First-principles data

| Compound | Case | Method | Remark | Result |
|---|---|---|---|---|
| gaseous TaOI2 | name: diiodooxotantalum | r2SCAN-D4//ωB97X-D3(BJ) | not checked against measurements; a ground state's spin is unsure | adiabatic electron affinity 1.95 eV |
| gaseous AlMe2(CF3) | name: dimethyl(trifluoromethyl)aluminium | r2SCAN-D4//ωB97X-D3(BJ) | not checked against measurements | adiabatic electron affinity 0.79 eV; vertical detachment energy (VDE) of the anion 1.63 eV |
| gaseous IrCp(C2H4)(CO) | name: carbonyl(cyclopentadienyl)(ethylene)iridium | B2GP-PLYP-D3(BJ)//ωB97X-D3(BJ) | not checked against measurements; the ion is at best metastable; a dipole-bound anion wouldn't show in this basis | adiabatic electron affinity -0.45 eV |
| gaseous ZrCl3(CO) | name: carbonyltrichlorozirconium | ωB97M-V//ωB97X-D3(BJ) | not checked against measurements | adiabatic electron affinity 2.40 eV |
| gaseous Ni(NH2) | name: amidonickel | PBE0-D3(BJ)//ωB97X-D3(BJ) | not checked against measurements; a ground state's spin is unsure | adiabatic electron affinity 0.79 eV; vertical detachment energy (VDE) of the anion 0.86 eV |
| gaseous BCl | name: boron monochloride | PBE0-D3(BJ)//ωB97X-D3(BJ) | not checked against measurements; more diffuse functions might bind the anion more; the ion is at best metastable | adiabatic electron affinity 0.12 eV; vertical detachment energy (VDE) of the anion 0.34 eV |
| gaseous ZnMe(SiMe3) | name: methyl(trimethylsilyl)zinc | ωB97M-V//ωB97X-D3(BJ) | not checked against measurements; the ion is at best metastable | adiabatic electron affinity -0.31 eV; vertical detachment energy (VDE) of the anion 0.21 eV |
| gaseous SiEt(NMe2) | name: (dimethylamido)(ethyl)silicon | ωB97M-V//ωB97X-D3(BJ) | not checked against measurements; more diffuse functions might bind the anion more; the ion is at best metastable | adiabatic electron affinity -0.18 eV; vertical detachment energy (VDE) of the anion 0.15 eV |